Q: What does HSE06 (relaxed in HSE06) give for H at an interstitial site in amorphous In-Si oxide (In:Si = 5:1 at. ratio) (EF = E_CBM, μ = ½E(H2)) (remark: a learned potential made the glass; the activation energy is too high, to judge by measurements on In-Ga-Zn oxides)?
A: The σ over samples of min E_f + Em (long-range), charge +1 is 0.12 eV.